Computed values

We ran r²SCAN+rVV10 on the etch step *OH + *OH → *O + H2O(g) (H2O forming from OH and a neighbouring OH; once the site has reacted with 2 HBr) on adsorbate-free anatase TiO2(101) (1.16 nm² slab model) and found that its O-H distance at the transition state (a bond that the reaction forms) is 1.20 Å, its oxygen–hydrogen separation in the transition state for the bond that breaks is 1.28 angstrom, its O-Ti distance at the TS (shorter of the two bonds cleaved) is 2.16 angstrom, its O-Ti bond length at the saddle point, longer of two broken bonds is 2.21 angstrom and its lower limit of the transition-state imaginary vibrational frequency is 923 cm-1.